Calculated properties

Mo2WNb (space group F-43m), substitutional Ti on the W site, sublattice concentration 1/8; HSE06; electronic DOS in a window of about ±0.4 eV centered on the Fermi energy 0.463 states/eV per atom
Cu4Ta5Ge4 (space group P-1); PBEsol (remark: doubtful: it relaxed to a cell whose proportions differ from the given one's by over 8%); electronic DOS in a window of about ±0.4 eV centered on the Fermi energy 0.300 states/eV per atom
Al3Au4Sr2Ge (space group P-4m2), neutral Al-site vacancy (4-fold site), 40 atoms per supercell; r2SCAN; electronic DOS in a window of about ±0.4 eV centered on the Fermi energy 0.387 states/eV per atom
ZnRu2V (space group Immm); r2SCAN-L; electronic DOS in a window of about ±0.4 eV centered on the Fermi energy 0.823 states/eV per atom
MoWTa2C4 (space group P3m1), neutral C-site vacancy (next to 3 Mo and 3 Ta), 32 atoms per supercell; HSE12s; electronic DOS in a window of about ±0.4 eV centered on the Fermi energy 0.324 states/eV per atom
PtRu6 (space group C2/m), neutral Pt-site vacancy, 35 atoms per supercell; PBEsol; electronic DOS in a window of about ±0.4 eV centered on the Fermi energy 1.063 states/eV per atom
Ge7Si3C6 (space group Cm), substitutional P on the C site (site 1 of 6), P doping level: 8.33%; LDA; electronic DOS in a window of about ±0.4 eV centered on the Fermi energy 0.146 states/eV per atom
AgZr2S4 (space group I41/amd), neutral S-site vacancy, 28 atoms per supercell; HSE06; electronic DOS in a window of about ±0.4 eV centered on the Fermi energy 0.351 states/eV per atom
NiCoGe4 (space group Fmmm), substitutional Al on the Ge site, sublattice concentration 1/16; LDA; electronic DOS in a window of about ±0.4 eV centered on the Fermi energy 0.394 states/eV per atom
GaPdF6 (space group P-1), neutral Ga-site vacancy, 32 atoms per supercell; r2SCAN; electronic DOS in a window of about ±0.4 eV centered on the Fermi energy 0.271 states/eV per atom
AuCu2GeTe4 (space group I-42m), neutral Cu vacancy, 32-atom cell; LDA; electronic DOS in a window of about ±0.4 eV centered on the Fermi energy 0.502 states/eV per atom
In3MgCa4 (space group R-3m), substitutional Ag on the Mg site, sublattice concentration 1/4; HSE06; electronic DOS in a window of about ±0.4 eV centered on the Fermi energy 0.416 states/eV per atom
Bi3Sn3Cu4Au2 (space group P3m1); rev-vdW-DF2; electronic DOS in a window of about ±0.4 eV centered on the Fermi energy 0.414 states/eV per atom
Zn12Lu (space group C2/m), substitutional In on the Zn site (10-fold site), sublattice concentration 1/24; N12; electronic DOS in a window of about ±0.4 eV centered on the Fermi energy 0.220 states/eV per atom
epsilon-TiO, substitutional In on the Ti site (6-fold site), sublattice concentration 1/18; r2SCAN+SOC; electronic DOS in a window of about ±0.4 eV centered on the Fermi energy 0.152 states/eV per atom
YIrZn (space group P31m), neutral Y interstitial, 27-atom cell; PBEsol (remark: doubtful: a label or description may not fit the structure that was computed); electronic DOS in a window of about ±0.4 eV centered on the Fermi energy 0.532 states/eV per atom
SnZr6Mg (space group P-6m2), substitutional Sc on the Zr site (site 1 of 2), sublattice concentration 1/18; PBEsol; electronic DOS in a window of about ±0.4 eV centered on the Fermi energy 0.941 states/eV per atom
AlTa3B8 (space group P6/mmm), substitutional Cl on the B site (site 1 of 2), Cl doping level: 12.5%; LDA (remark: doubtful: the average over energy may be far from the value at the Fermi level itself, and can even change the other way); electronic DOS in a window of about ±0.4 eV centered on the Fermi energy 0.271 states/eV per atom
Ga3Sr2 (space group Fdd2), substitutional Sn on the Ga site (10-fold site), sublattice concentration 1/18; PBEsol; electronic DOS in a window of about ±0.4 eV centered on the Fermi energy 0.514 states/eV per atom
BaIrGa6 (space group P4/mmm); LDA; electronic DOS in a window of about ±0.4 eV centered on the Fermi energy 0.389 states/eV per atom
Al3Ta5 (space group Fmmm), substitutional Sc on the Ta site (14-fold site), sublattice concentration 1/20; HSE06; electronic DOS in a window of about ±0.4 eV centered on the Fermi energy 0.383 states/eV per atom
VLiF4 (space group Cmmm); optPBE-vdW; electronic DOS in a window of about ±0.4 eV centered on the Fermi energy 0.419 states/eV per atom; degree of spin polarisation around E_F 100 %; maximum spin magnetic moment on a single atom 1.863 Bohr magnetons
magnetite (Fe3O4), substitutional Pb on the Fe site (4-fold site), Pb doping level: 4.17%; r2SCAN; electronic DOS in a window of about ±0.4 eV centered on the Fermi energy 0.498 states/eV per atom; degree of spin polarisation around E_F -98.65 %; M_tot per cell 108 Bohr magnetons; maximum spin magnetic moment on a single atom 3.956 Bohr magnetons
Al3Ti (space group I4/mmm), substitutional Nb on the Al site (site 3 of 5), Nb doping level: 8.33%; WC; electronic DOS in a window of about ±0.4 eV centered on the Fermi energy 0.440 states/eV per atom
PuTe2 (space group P4/nmm), neutral Pu vacancy, 24-atom cell; r2SCAN (remark: doubtful: the cell isn't fully relaxed); electronic DOS in a window of about ±0.4 eV centered on the Fermi energy 0.796 states/eV per atom; degree of spin polarisation around E_F 73.80 %; M_tot per cell 34.35 Bohr magnetons; maximum spin magnetic moment on a single atom 4.989 Bohr magnetons
CoPt3Cu4 (space group P-1); HSE06; electronic DOS in a window of about ±0.4 eV centered on the Fermi energy 0.256 states/eV per atom; degree of spin polarisation around E_F -5.72 %; maximum spin magnetic moment on a single atom 2.360 Bohr magnetons
IrBaP (space group P213); LDA; electronic DOS in a window of about ±0.4 eV centered on the Fermi energy 0.313 states/eV per atom
Y2Pt2In3 (space group C2/m); MVS; electronic DOS in a window of about ±0.4 eV centered on the Fermi energy 0.582 states/eV per atom
CoNbHfSi2 (space group C2/m); HSE06; electronic DOS in a window of about ±0.4 eV centered on the Fermi energy 0.371 states/eV per atom
MoAl12 (space group Im-3), neutral Al-on-Mo antisite, 52-atom cell; SCAN+rVV10; electronic DOS in a window of about ±0.4 eV centered on the Fermi energy 0.297 states/eV per atom
Cu3AsS4 (space group P-43m); HSE06; electronic DOS in a window of about ±0.4 eV centered on the Fermi energy 0.142 states/eV per atom
VMo2WTe8 (space group P1), neutral Te antisite on the Mo site (site 1 of 2), 24 atoms per supercell; r2SCAN+rVV10; electronic DOS in a window of about ±0.4 eV centered on the Fermi energy 0.413 states/eV per atom; degree of spin polarisation around E_F -19.61 %; M_tot per cell 2.465 Bohr magnetons; maximum spin magnetic moment on a single atom 1.244 Bohr magnetons